First-principles data

1. AuCo3Sn4 [P2/m]: PET-OMat-S (machine-learned potential) G_Hill 38.09 GPa, Hill-averaged Young's modulus 101.8 GPa, maximum zone-centre vibrational frequency of the computational cell 246.8 cm-1, ν_VRH 0.336, polycrystalline longitudinal sound velocity 4.038 km/s, polycrystalline shear wave velocity 2.006 km/s
2. InTe (indium telluride) [P63/mmc, no. 194], neutral indium vacancy (V_In), supercell size: 32 atoms, chemical potential limit: Te-rich: PET-OMat-S+D3(BJ) (machine-learned potential) formation energy 1.3 eV
3. thortveitite-type Y2Si2O7(110), 16.1 Å slab: LDA calculated min. direct gap 4.157 eV
4. ThTi2O6 (thorium titanium oxide) [C2/c, no. 15], substitutional hafnium impurity at the titanium site (Hf_Ti), 1 of 8 replaced: GGA-PBEsol (remark: doubtful: the cell isn't fully relaxed) calculated largest Eg near the Fermi energy 3.273 eV, calculated HOMO-LUMO energy gap ΔEHL 3.273 eV
5. intermetallic Ti2CuAl(110) [Pmmm, no. 47], 4.6 Å slab: rev-vdW-DF2 electronic density of states near the Fermi level (within about 0.2 eV) 1.350 states/eV per atom
6. rocksalt SrO(001) [Fm-3m, no. 225], 15.4 Å slab: HSE06@PBE ionization potential 4.8 eV
7. PdNiSi2 (palladium nickel silicide) [Pmn21, no. 31], neutral nickel vacancy (V_Ni), 32-atom simulation cell: r²SCAN electronic density of states near the Fermi level (within about 0.4 eV) 0.282 states/eV per atom
8. ordered Ga0.2Al0.8As(100) [Imm2, no. 44], 4.0 Å slab: GGA-PBEsol ionization potential 5.6 eV